Within optB88-vdW, ThCr2Si2-type BaRu₂As₂ is found to have a V/N of 21.9 Å^3/atom.

LiCaLaHf3O9 in P3m1 was studied in GGA-PBE, where its V/N equals 14.2 Å^3/atom.

Within CHGNet 0.3.0 (machine-learned potential), tetragonal CaCdO₂ (calcium cadmium oxide) in #123 is found to have a V/N of 14.7 Å^3/atom.

rhombohedral Sc₂Fe₁₇C₃ (scandium iron carbide) in #166 (+2.4% uniaxial strain along [0001]) was studied in SevenNet-l3i5 (machine-learned potential), where its V/N equals 11.8 Å^3/atom.